VLuPO (Pmma), in the unit cell of LuVAsO
functional: hybrid DFT (HSE06)
net magnetization: 0.00 μB/atom

NiFe₇ (Fm-3m)
functional: rVV10
remark: not the ground state
net magnetization: 2.30 μB/atom